Simulation summary

zinc-blende GaP [F-43m], Tc on Ga's site, charge -1, spin 1/2, about C3v symmetry, nucleus: P with 4 Ga at 2.35 to 2.36 Å, 5.88 Å from the atom with the most spin, mean of 3 alike / PBEsol on HSE06 geometries (remark: the isotropic part lacks core polarization; in a test radical the isotropic part was over 25% off the all-electron value) / isotropic hfcc a(³¹P) 66.7 MHz / dipolar ³¹P hyperfine coupling T (A∥ = A_iso + 2T) 2.44 MHz
zinc-blende InP, antisite In on the P sublattice, charge +2, spin 1, about C3v symmetry, nucleus: P with 4 In at 2.54 to 2.55 Å, 8.39 Å from the atom with the most spin, mean of 6 alike / PBEsol on HSE06 geometries (remark: the ground state is unsure; the isotropic part lacks core polarization; in a test radical the isotropic part was over 25% off the all-electron value) / isotropic hfcc a(³¹P) 11.6 MHz / dipolar ³¹P hyperfine coupling T (A∥ = A_iso + 2T) 2.71 MHz